According to r²SCAN, the Σ3 (110) twist grain boundary in rock-salt MgO (remark: not checked against measurements) has a W$_{sep}$ (to plain, relaxed crystal faces) of 2.43 J/m2 and a work of cohesion of the perfect crystal across the grain-boundary planes of 4.96 J/m2.

At the r2SCAN+rVV10 level, α-cristobalite SiO$_2$(101) precovered with 4.9 F/nm², with a further 2.5 HF/nm² adsorbed (A = 1.63 nm² per surface cell) (remark: a rebuilt layer, which a real surface needn't reach; from a provisional projection) shows an arithmetic mean of the F-Si ICOHP over added F atoms bonded to 1 Si of -9.20 eV and an average covalent bond order ICOBI between F and Si for newly added F bonded to 1 Si of 0.69.

According to rev-vdW-DF2//r2SCAN+rVV10, the etch step (*N)2(*NH)HfF + H2O(g) → (*N)2HfF(OH)···*NH2 (H2O adding across the Hf-N back bond (to *NH); Hf in place of the reacting Si atom; the site also has a dative bond to *NH) on β-Si3N4(0001) with 6.0 NH2 and 6.0 NH per nm² (1.50 nm² cell) (remark: r2SCAN+rVV10 missed its lab check on barriers) has an activation energy from the adsorbed state of 0.47 eV, a TS energy relative to isolated reactants of -0.19 eV and a reverse barrier height of 0.74 eV.

At the B2GP-PLYP-D3(BJ)//ωB97X-D3(BJ) level, SbH(NH$_2$)⁺ formation from gas-phase SbH$_2$(NH$_2$) (e⁻ + SbH$_2$(NH$_2$) → SbH(NH$_2$)⁺ + H + 2e⁻) (remark: not checked against measurements) shows a thermodynamic threshold (T = 0 K) of 9.78 eV.

According to r2SCAN with semicore states, a Zn atom (bonded to 5 O at 1.95 to 2.38 Å) in amorphous InGaZnO$_4$ quenched at 3 K/ps (undefected host, quenched structure no. 2) (remark: such values missed their lab check; a learned potential made the glass) has a ⁶⁷Zn quadrupolar coupling constant C_Q of -27.7 MHz.

At the transition-state theory on rev-vdW-DF2//r2SCAN+rVV10 level, the reaction Mo(MeCp)(CO)2(NO) → Mo(MeCp)(CO)2* + NO* (Mo(MeCp)(CO)2(NO) = dicarbonyl(methylcyclopentadienyl)(nitrosyl)molybdenum) on clean Cu(111) (0.88 nm² supercell, gas pressure 10 Pa) (remark: this method missed its lab check on sticking probabilities; a structure isn't fully relaxed) shows a log k (base 10, k in s⁻¹) for the surface reaction from the adsorbed state at 250 °C of 6.9.

According to r2SCAN on HSE06 geometries, a C–vacancy defect pair (C$_\text{O}$–V$_\text{O}$) in monoclinic hafnium(IV) oxide (P2$_1$/c) (charge +1, spin 1/2, on the O site with 4 Hf at a mean 2.20 Å and the O site with 3 Hf at a mean 2.08 Å, about C1 symmetry, nucleus: O with 3 Hf at 2.05 to 2.12 Å, 4.4 Å from the atom with the most spin) (remark: this charge is never the stable one) has a quadrupolar coupling constant χ of oxygen-17 of -0.96 MHz and an integrated spin magnetization in the atom's Voronoi volume of 0.019 electrons.

At the r2SCAN+rVV10//rev-vdW-DF2 level, the reaction CH3OH* + F* → CH3O* + HF* on Mo(110) precovered with 7.1 F per nm² (1.12 nm² cell) (remark: not checked against measurements; the layer rearranges into a higher form than its reference, and a lower one may exist; an adsorbed state may be short-lived) shows a reaction energy E$_{rxn}$, non-interacting separate adsorbates of 0.05 eV.